{"compound": "a-Al₂O₃ slab with 7.2 surface OH per nm²", "system": "H2O adsorbed on a full inhibitor layer of acetic acid (bound by AcOH + OH* → C2H3O2* + H2O; 5.4 per nm²), 1.11 nm² supercell", "method": "r²SCAN+rVV10", "remark": "one patch of a glass that a learned potential made; the slab has a lower form", "change in the cell's dipole moment on adsorption (positive if its positive end points outward) [e Å]": -0.24, "zero-point correction to the adsorption energy [eV]": 0.12, "harmonic entropy of adsorption (250 °C, 1 bar) [J/(mol K)]": -169}
{"compound": "TiN(111) with a full monolayer of O at the next-layer N lattice sites and 1/3 ML H bonded to O", "system": "bis(cyclopentadienyl)dihydridomolybdenum adsorbed, 0.93 nm² supercell", "method": "r²SCAN+rVV10", "change in the cell's dipole moment on adsorption (positive if its positive end points outward) [e Å]": 0.18, "change in work function on adsorption [eV]": -0.35, "zero-point correction to the adsorption energy [eV]": 0.04, "harmonic entropy of adsorption (250 °C, 1 bar) [J/(mol K)]": -183}
{"compound": "amorphous SiO₂ with a methylated surface, used as a model of SiOCH, having 2.8 Si-CH₃ and 1.4 OH per square nanometer", "system": "Si2H6 adsorbed, 1.45 nm² supercell", "method": "r²SCAN+rVV10", "remark": "one patch of a glass that a learned potential made; the slab may have a lower form", "change in the cell's dipole moment on adsorption (positive if its positive end points outward) [e Å]": -0.05, "zero-point correction to the adsorption energy [eV]": 0.03, "harmonic entropy of adsorption (250 °C, 1 bar) [J/(mol K)]": -133}
{"compound": "a-WO₃ surface (4.1 OH nm⁻²) representing the native oxide of tungsten", "system": "bis(ethylcyclopentadienyl)ruthenium adsorbed, 1.46 nm² supercell", "method": "r²SCAN+rVV10", "remark": "one patch of a glass that a learned potential made", "change in the cell's dipole moment on adsorption (positive if its positive end points outward) [e Å]": 0.42, "zero-point correction to the adsorption energy [eV]": 0.04, "harmonic entropy of adsorption (250 °C, 1 bar) [J/(mol K)]": -190}